polar o-phase (Pca21) HfO2 (111) film with 10 layers of metal ions and vacuum on both sides, polar direction c, 45 Å² surface cell with 1 F⁻ attached to the positive face and 1 O exchanged for F on the negative face; r2SCAN+rVV10 (remark: not checked against measurements); mean bond length of F bound to 1 cation (at the polarization's positive face) 1.94 Å; mean Bader charge of F bound to 1 cation (at the polarization's positive face) -0.73 e; mean bond length of O bound to 2 cations (at the polarization's positive face) 1.98 Å; mean Bader charge of O bound to 2 cations (at the polarization's positive face) -1.24 e; mean bond length of O bound to 3 cations (at the polarization's positive face) 2.15 Å; mean Bader charge of O bound to 3 cations (at the polarization's positive face) -1.33 e
alpha-quartz SiO2 [#154], fluorine incorporated on the oxygen sublattice neighboring carbon incorporated on the silicon sublattice (F_O–C_Si), M_tot = 1 μ_B at q = 0, M_tot = 0 μ_B at q = -1, metastable state at q = -1; HSE06 + one-dimensional multiphonon theory (remark: it has rearranged away from the named sites; such values missed their lab check badly, and real capture can be far faster); direct multiphonon capture cross-section at 300 K (electron capture at charge 0) 1.5e-14 cm²; direct multiphonon capture cross-section at 150 K (electron capture at charge 0) 1.8e-14 cm²; direct multiphonon capture cross-section at 450 K (electron capture at charge 0) 1.4e-14 cm²; direct multiphonon capture coefficient at 300 K (electron capture at charge 0) 2.4e-07 cm³/s; activation energy of the capture cross-section near 300 K (electron capture at charge 0) -0.01 eV